Calculated properties

Q: What does r²SCAN+rVV10 give for K4BiPu3S8 in R-3m?
A: The volume per atom is 27 Å³ per atom.

Q: What does r²SCAN give for ScZrIr6 in #123?
A: The lightness (L*) is 81, the CIELAB a* is -1, the yellowness (b*) is 10 and the colour coordinate C* (CIELAB) is 10.

Task: estimate the r²SCAN result for YNbRu2 in #225.
Answer: DOS at E_F 0.17 per eV per atom

Task: estimate the r²SCAN+U result for V4OF11 in #1.
Answer: valence band edge splitting ΔE_v between spin channels 3.02 eV and fully spin-polarised energy range at the bottom of the conduction band 1.14 eV

Task: estimate the r²SCAN result for Na3Li2UO6 in #12.
Answer: minimum U–O interatomic distance 2.04 Å, minimum Li–O interatomic distance 2.17 Å and minimum Na–O interatomic distance 2.34 Å

Task: estimate the r²SCAN result for Ti2RhSi2 in #12.
Answer: lightness (L*) 78, CIELAB a* 0.00, yellowness (b*) 2 and colour coordinate C* (CIELAB) 2

Task: estimate the r²SCAN result for Sr4Ga3Al in #25.
Answer: C11 82.1 GPa, C12 13.6 GPa, C13 20.0 GPa, C22 51.5 GPa, C23 26.8 GPa and C33 36.6 GPa

Q: What does r²SCAN give for LaMgPdSi2 in #119?
A: The distance between nearest silicon atoms is 2.38 Å, the minimum Mg–Si interatomic distance is 2.60 Å, the minimum Pd–Si interatomic distance is 2.60 Å and the minimum La–Si interatomic distance is 3.21 Å.